At the CCSD(T)//ωB97X-D3(BJ) level, the vapor-phase conversion of BBr3 and Si2H6 into BHBr2 and SiH3SiH2Br by exchange of ligands (remark: not checked against measurements) shows a ΔH of reaction at 298 K of -21.2 kJ/mol.
According to r²SCAN+rVV10//rev-vdW-DF2, breakdown of O2 already adsorbed on mixed nickel/silicon-terminated NiSi(111) into 2 adsorbed oxygen atoms (remark: the same calculation in rev-vdW-DF2 missed its lab check; it probably has a faster way to split) has a forward barrier E_a,fwd, referenced to the adsorbed reactant of 0.02 eV and an apparent activation barrier, referenced to the gas-phase reactant of -3.15 eV.
According to r²SCAN+rVV10, a tungsten film strained to the in-plane lattice constant of bare TiN(100) (3 ML) has a work function Φ of 4.49 eV, a minimum interatomic distance between the first monolayer and substrate N of 2.08 Å, an average Bader charge of the first-layer atoms of 0.05 e, a magnitude of the topmost atomic layer's Hirshfeld magnetic moment per atom (spin only) of 0.39 Bohr magnetons and a d-band center of the top layer relative to the Fermi level of 0.04 eV.
According to r²SCAN, regular Hf–O bond near the interface between amorphous Al2O3 and amorphous HfO2 on top of it (1.3 Å into the amorphous HfO2 from interface 1, total charge 0, reaction: Hf-O + H2 → Hf-H + H-O) (remark: one path at one site in one model; the bonds that change differ from those named; not checked against measurements) has a forward energy barrier of 0.13 eV, an E_a,rev of 0.76 eV and an energy of reaction (final minus initial state) of -0.63 eV.
According to LAK on r²SCAN geometries, an In atom (bonded to 5 O; to 6 O without the defect; 3.95 Å from the defect) at interstitial H (charge -1; as a hydroxyl; nearest metals In at 2.7 Å, In at 2.8 Å, In at 2.9 Å, In at 3.0 Å and Zn at 3.1 Å) in amorphous In-Ga-Zn oxide (In:Ga:Zn = 3:1:1) (remark: such values missed their lab check, which had only other elements; a learned potential made the glass; metals trap two of the electrons, and in HSE06 such forms are almost never as stable as charge +1; includes a lasting rearrangement of the glass) has a ¹¹⁵In NMR quadrupolar coupling parameter C_Q of 156 MHz.
At the DFT-LDA level, Co-doped, O-deficient tetragonal HfO2 (P42/nmc) with Co on 3.12% of cation sites and compensating vacancies on 1.56% of O sites (stress-free, Hf31CoO63 SQS supercell, one configuration) (remark: not checked against measurements) shows a shortest pseudocubic lattice parameter of 5.004 Å, an intermediate axis length of the pseudocubic unit cell of 5.004 Å and a longest pseudocubic lattice constant of 5.091 Å.
According to PBEsol + a Boltzmann size-effect model, CaCu2Ge2 [I4/mmm, no. 139] (orientation-averaged, single crystal, diffuse surface scattering (p = 0)) (remark: not checked against measurements; its bulk resistivity comes from a calculation that missed its lab check) has a resistivity of a 5 nm wide square wire at 295 K of 35.2 micro-ohm cm, a resistivity of a 10 nm wide square wire at 295 K of 22.6 micro-ohm cm, a resistivity of a 20 nm wide square wire at 295 K of 16.2 micro-ohm cm and a resistivity of a 50 nm wide square wire at 295 K of 12.5 micro-ohm cm.
At the optB88-vdW//rev-vdW-DF2 level, CNH* → CN* + H* on the Si-terminated tetragonal MoSi2(112) surface (remark: not checked against measurements) shows a ΔE_r (each adsorbed species calculated separately) of -0.27 eV.
At the harmonic transition-state theory on r²SCAN+rVV10//rev-vdW-DF2 level, the reaction cyclo[C(CC)CCH(O)CHCHCH]* → cyclo[C(CC)CCH(O)CCHCH]* + H* on Mo(111) (remark: the same calculation in rev-vdW-DF2 missed its lab check on barriers) shows a lg(k_fwd/s⁻¹) at 200 °C of 0.7, a lg(k_fwd/s⁻¹) at 300 °C of 3.0, a lg(k_fwd/s⁻¹) at 400 °C of 4.6 and a log10 of the reverse reaction rate per site in s⁻¹ at unit coverages and 300 °C of 2.7.
According to HSE, LaNi4B [P6/mmm] (r2SCAN structure) has a ballistic-limit conductance per cross-sectional area, current crossing the (0001) plane of 0.640 ×10¹⁵ S/m², a ballistic-limit conductance per cross-sectional area, current crossing the (10-10) plane of 0.258 ×10¹⁵ S/m², a ballistic-limit conductance per cross-sectional area, current crossing the (11-20) plane of 0.260 ×10¹⁵ S/m² and a ballistic-limit conductance per cross-sectional area, current crossing the (10-11) plane of 0.412 ×10¹⁵ S/m².
At the RPBE//rev-vdW-DF2 level, SiCl3N(CH3)2 adsorbed on Si-terminated PtSi(011) (axes b < a < c) (remark: the same calculation in rev-vdW-DF2 missed its lab check) shows a chemisorption or physisorption energy (negative if bound) of 0.42 eV and a ΔE_f (references: CH4(g), NH3(g), SiH4(g), HCl(g), H2(g)) of 0.23 eV.
At the ωB97M-V//ωB97X-D3(BJ) level, the dissociation of gaseous Al(SiCl3)Cl2 into AlCl2 and SiCl3 (remark: not checked against measurements) shows an energy required to break the bond at T = 0 K of 3.06 eV.
According to GGA-PBEsol, Mo migration by the interstitial mechanism in monoclinic HfO2 [P21/c] (path: the lowest for long-range travel along one line, charge +2) (remark: a rival form or path lies close; the supercell may bias an open shell's anisotropy; not checked against measurements) has a lowest eigenvalue of the saddle-point elastic dipole tensor relative to the orientation-averaged ground state (positive for lattice expansion) of -1.8 eV, a middle eigenvalue of ΔP = P_saddle − ⟨P_ground state⟩, with ⟨ ⟩ the average over orientations (positive for lattice expansion) of 10.5 eV and a maximum eigenvalue of the elastic dipole difference P_saddle − ⟨P_gs⟩, with ⟨ ⟩ the average over orientations (positive = expansive) of 32.1 eV.
At the GGA-PBEsol level, the band of the torsion of CH3 bonded to N (mixed with the rock of CH3 bonded to N; the higher in wavenumber of 2 such; 2 modes per cell) at the reacting site after the step N-H* + HfCp(NMe2)3 → N-Hf(C5H5)(NMe2)2* + HNMe2 on (0001) surface of β-Si3N4 bearing 6.0 NH2 and 6.0 NH per square nanometer (A_cell = 1.5 nm²) (remark: such values missed their lab check in r2SCAN+rVV10; the product may have lower forms; less sure, as it couples to atoms that were held) shows an intensity-weighted harmonic frequency ΣI_iω_i/ΣI_i of 335 1/cm.
At the LC-ωPBE-D3(BJ)/SMD//B3LYP-D4 level, Si-Si bond breaking by a pair of HF molecules in water for silicon modeled as a Si(SiH3)(OH)2-SiH3 cluster (with 3 extra water molecules treated explicitly, 1 mol L⁻¹ preassembled etchant, via an associative pathway) (remark: this method missed its lab check) shows a free energy of activation ΔG_act (25 °C, max. rise from reactants or any prior minimum) of 94.7 kJ/mol and a log10 of the reaction rate per bond in 1/s from the Eyring equation at 25 °C with the preassociated etchant complex at 1 M of -3.8.
According to PBEsol (partly with r²SCAN force constants) + T-matrix and Boltzmann transport, F in an interstitial position in 3C-CSi [F-43m, no. 216] (defects of charge -1, ignoring scattering from mobile carriers) (remark: the same calculation in r2SCAN missed its lab check on dopants that give free carriers; the defect's scattering is probably a little low; may not be converged in the phonon mesh) has a k_L (300 K, defect conc. 1e17 cm⁻³) of 482 W/m-K, a κ_ph (T = 300 K, n_def = 1 × 10¹⁸ cm⁻³) of 478 W/m-K, a lattice heat conductivity for 1 × 10¹⁹ defects per cubic centimeter at 300 K of 441 W/m-K, a lattice heat conductivity for 1 × 10²⁰ defects per cubic centimetre at 300 K of 294 W/m-K and a phonon heat conductivity for 1 × 10²¹ defects per cubic centimeter at 300 K of 131 W/m-K.
According to r²SCAN ΔSCF, Si on As's site in zinc-blende GaAs [F-43m] (charge -1, atom: Si with 4 Ga at 2.37 to 2.38 Å, part of the defect) (remark: such values missed their lab check; one k-point can split like atoms by about 0.3 eV; the frozen core may make Si's shifts 10 to 20% too large) has a Si 2p XPS chemical shift vs. Si on the Ga site (q = +1) of -3.00 eV, a Si 2p BE shift due to initial-state effects, relative to the Si-on-Ga defect at q = +1 of -2.94 eV and a final-state contribution to the Si 2p core-level shift relative to Si on the Ga site in charge state +1 of -0.06 eV.
At the r²SCAN+rVV10 level, the etch step (*Ge)2(*GeCl)GeCl + HF(g) → (*Ge)2(*GeCl)GeF + HCl(g) (HF replacing Cl) on Ge(100)-(2×1), with one Cl on each dimer atom (1.28 nm² cell) shows a bond length d_Ge–F in the product for the bond formed in the reaction of 1.75 Å.
According to RPBE//r²SCAN+rVV10, AlN(10-10), starting from the clean surface, with 4.3 N per nm² each exchanged for 3 Br (A = 0.93 nm² per surface cell) (remark: a rebuilt layer, which a real surface needn't reach) has a vacuum level shift relative to the unmodified surface, referenced to the electrostatic potential deep in the slab of 2.48 eV.
According to r²SCAN, Si3Ge in the P-4m2 structure with phosphorus substituting for 4.17% of the silicon (1.5×10²¹ dopant atoms per cm³) (ordered alloy, periodic array of neutral dopants, site beside 4 Si, at the undoped r2SCAN lattice, site symmetry -42m, no spin-orbit coupling) (remark: the same calculation in HSE06 missed its lab check; another form is close in energy, and other methods may prefer it; the sampled k-points may miss some valleys) has a Fermi energy referenced to the VBM of 1.113 eV, an electron effective mass from the plasma frequency of 0.477 m₀ and an intraband plasma frequency of 2.09 eV.
At the PBE0-D3(BJ)//ωB97X-D3(BJ) level, gaseous Co(MeCp)(CO) (name: carbonyl(methylcyclopentadienyl)cobalt) shows a first vertical ionization energy of 7.30 eV.
At the harmonic transition-state theory on optB88-vdW//rev-vdW-DF2 level, cyclo[CCH(O)CH2CH2CCHCH2CH]_ads → cyclo[CCH(O)CH2CH2CCHCHCH]_ads + H_ads at the rhodium (211) surface (remark: the same calculation in rev-vdW-DF2 missed its lab check on barriers) shows a lg(k_fwd/s⁻¹) at 200 °C of 8.1, a lg(k_fwd/s⁻¹) at 300 °C of 9.0, a lg(k_fwd/s⁻¹) at 400 °C of 9.6 and a log10 of the reverse reaction rate per site in s⁻¹ at unit coverages and 300 °C of 2.5.
At the rev-vdW-DF2 level, the reaction AlH2(Cp)* → AlH2* + (Cp)* on Al/Rh-terminated RhAl(110) (remark: this method missed its lab check) shows a forward barrier E_a,fwd, referenced to the adsorbed reactant of 0.35 eV and an apparent activation barrier, referenced to the gas-phase reactant of -2.97 eV.
At the RPBE level, the Al self-interstitial in AlSc [Pm-3m, no. 221] (remark: not checked against measurements) shows an effective formation energy at 300 °C and exact stoichiometry of 2.93 eV.